Computed values

According to PBE+D3(BJ), a sheet of InTe has an ionization potential of 5.46 eV. According to EAM (force field), FePtNi (P3m1) ((0001) biaxial strain, ε = +1%) has an energy relative to the unstrained cell of 2.372 meV/atom and a mean in-plane stress, positive in tension of 3.083 GPa. According to PBEsol, ordered InGa0.5Al0.5Se3 (P-6m2) has a lattice constant a of 4.171 Å, a lattice constant c of 16.12 Å, a density of 5.470 g/cm³, a mean distance to the nearest neighbour of 2.565 Å, a shortest distance from In to its first shell of neighbours of 2.791 Å and a longest distance from In to its first shell of neighbours of 2.801 Å. According to PET-OMat-S (machine-learned potential), Ga2NAs (P-4m2) (under +1.5% shear between [001] and [110]) has an energy relative to the unstrained cell of 0.597 meV/atom and a shear stress of 0.819 GPa.